Calculations on the aqueous species WO3(C3H4O3)²⁻ (distorted trigonal bipyramidal, singlet, ligand bound by 1 alcohol O and 1 carboxyl O; ligand, in any protonation state: L-lactate) with ωB97M-V/SMD//B3LYP-D4 with no outer waters yield a Wiberg bond index (WBI) of the W–O(alcohol) bond to the ligand of 0.66, a Wiberg bond index between W and the carboxyl O of the ligand of 0.27, a Wiberg bond order, W–oxo (minimum) of 1.41 and a highest W–oxo Wiberg bond order of 1.44.